{"formula": "BaPbHf2O6", "sg": "No. 123", "xc": "PBEsol", "remark": "doubtful", "harmonic mean of the directional hole effective masses [m_0]": 1.496}
{"formula": "Ge2HfTiO6", "sg": "Pmm2", "xc": "PBE", "remark": "doubtful", "harmonic mean of the directional hole effective masses [m_0]": 0.709}
{"formula": "In3AlP3As", "sg": "No. 156", "case": "+0.75% axial strain in the [0001] direction", "xc": "GLLB-SC", "harmonic mean of the directional hole effective masses [m_0]": 0.216}
{"formula": "Cu2GaAlO4", "sg": "No. 10", "xc": "PBE+D3", "remark": "doubtful", "harmonic mean of the directional hole effective masses [m_0]": 1.122}
{"formula": "defect chalcopyrite ZnGa2Se4", "sg": "I-4", "case": "+2% biaxial strain in the (001) plane, other dimensions held", "xc": "PBE", "harmonic mean of the directional hole effective masses [m_0]": 0.311}
{"formula": "Pb2HfTiO6", "sg": "No. 160", "xc": "rev-vdW-DF2", "harmonic mean of the directional hole effective masses [m_0]": 0.625}
{"formula": "Ca2Ta2O7", "sg": "No. 227", "case": "+0.75% (111) biaxial strain", "xc": "PBEsol", "harmonic mean of the directional hole effective masses [m_0]": 1.587, "elastic strain energy [meV/atom]": 1.321, "average in-plane normal stress (+ tensile, − compressive) [GPa]": 2.516}
{"formula": "HfGe2SiO8", "sg": "No. 47", "case": "+1.5% axial strain along [001] at fixed cross-section", "xc": "LDA", "harmonic mean of the directional hole effective masses [m_0]": 1.803}